HSE06+rVV10 on r2SCAN+rVV10 geometries run on single Nb atom on free-standing ML 1H-MoSe₂ with one empty Se column (remark: not checked against measurements; leaving the opening costs more) finished: barrier to pass through the sheet from where it lands = 2.03 eV
harmonic transition-state theory on rev-vdW-DF2 run on reaction Al(C2H5)3* → Al(C2H5)2* + C2H5* on Al-terminated θ-CuAl2(001) precovered with 1.1 dmap per nm², 1.83 nm² cell, dmap: 1-dimethylamino-2-propoxide (remark: this method missed its lab check on clean surfaces' barriers; the saddle has no imaginary mode on a rigid slab; the saddle is mainly another motion than the bond's breaking; may be too fast, as any rise to the separated fragments isn't counted) finished: log10 of the reaction probability per collision from the gas (300 °C, if the layer doesn't block it) = 0.0
DFT (r2SCAN) run on AlSb (No. 216), glide on (111) with slip vector 1/2[1-10], in the shuffle set, with 10×10²⁰ free electrons per cm³ (remark: not checked against measurements) finished: unstable stacking fault energy (also relaxed sideways) = 633 mJ/m², fraction of the slip at the energy's maximum (also relaxed sideways) = 0.5
r2SCAN+rVV10 run on scandium-doped wurtzite GaN (4.17% of cation sites), stress-free, one quasi-random Ga46Sc2N48 cell finished: lattice constant a = 3.190 Å, lattice constant c = 5.183 Å
PBE0-D3(BJ) run on gas-phase reaction BH2(OtBu) → BH + tBuOH finished: magnitude of the transition state's imaginary frequency = 1272 cm-1, B-H distance in the transition state (breaking bond) = 1.573 Å, B-O distance in the transition state (breaking bond) = 1.472 Å, O-H distance in the transition state (forming bond) = 1.057 Å
LAK on r2SCAN geometries run on amorphous InGaZnO4 of low density (5.53 g/cm³), Ga atom (bonded to 4 O at 1.85 to 1.89 Å), defect-free, quenched sample 2 (remark: such values missed their lab check; a learned potential made the glass) finished: quadrupole coupling C_Q of ⁷¹Ga = -10.7 MHz
DFT (r2SCAN) run on amorphous Ga-Zn-O with Ga:Zn = 1:5, O atom (bonded to 4 Zn at 1.90 to 2.03 Å), defect-free, quenched sample 1 (remark: such values missed their lab check; a learned potential made the glass; the sign means little, as η is near 1) finished: quadrupole coupling C_Q of ¹⁷O = -1.83 MHz, field-gradient asymmetry η = 0.97
CCSD(T)-corrected RPA+rSE//r2SCAN+rVV10 run on H2S adsorbed on a free monolayer of h-BN, coverage 0.74 per nm², intact (remark: not checked against measurements) finished: adsorption energy (negative if bound) = -0.16 eV